{"formula": "wurtzite GaN", "sg": "P63mc", "case": "(Sc_Ga–N_i) defect complex, charge 0, spin 1/2, about C1 symmetry, nucleus: Ga with 4 N at 1.91 to 1.96 Å, 4.39 Å from the atom with the most spin", "xc": "DD-PBE0 on HSE06 geometries", "C_Q(⁶⁹Ga) [MHz]": 7.46, "atomic spin population (Voronoi partitioning) [electrons]": 0.002}